DFT results

When LiSrP in Pnma is calculated with B3LYP, the calculated band gap is 2.4 eV. When an atomically thin sheet of Ag2TeI6 in P-31m (1 layer) is calculated with HISS+SOC, the calculated band gap is 2.2 eV. We ran hybrid DFT (HSE06) on KNOF2 in Pnma and found that its calculated band gap is 5.1 eV. When a (010)-oriented Ga2Al2PSb3 surface in Cm (10.5 Å film) is calculated with hybrid DFT (HSE06), the calculated band gap is 1.1 eV. When a (100)-oriented Ti5PtZn2 surface in I4/mmm (9.5 Å film) is calculated with HISS, the calculated band gap is 0.0 eV. When Y4N2S2Se in C2/m is calculated with DFT-PBEsol, the calculated band gap is 1.2 eV. When the (001) surface of ScPd4As2 in P42/mnm (10.0 Å film) is calculated with hybrid DFT (HSE06), the calculated band gap is 0.0 eV. We ran hybrid DFT (HSE06) on a (100)-oriented SrPd2InSi surface in P4/nmm (8.7 Å film) and found that its calculated band gap is 0.0 eV. When an atomically thin sheet of Sc2Sb2Se3Te3 in Cm (3 layers) is calculated with rev-vdW-DF2, the calculated band gap is 0.0 eV. When the (11-20) surface of CdHg2Zn2S5 in R3m (4.0 Å film) is calculated with HSEsol+SOC, the calculated band gap is 2.8 eV. When a (100)-oriented SnSeTe surface in C2/m (17.5 Å film) is calculated with optB86b-vdW, the calculated band gap is 0.0 eV. When ScRuIn in P-62m is calculated with PBEsol+DMFT, the calculated band gap is 0.0 eV. We ran MS1 on Zr2N in I41/amd and found that its calculated band gap is 0.0 eV. When a (001)-cut slab of SrIrIn2 (about 8 Å thick, with Cd for the outermost In) is calculated with rMS-RPBEl, the calculated band gap is 0.0 eV. We ran DFT-PBEsol on a (11-20)-oriented InAl3N4 surface in R3m (6.4 Å film) and found that its calculated band gap is 1.4 eV. When RbK3Te2Br8I4 in Pm is calculated with hybrid DFT (HSE06), the calculated band gap is 2.5 eV.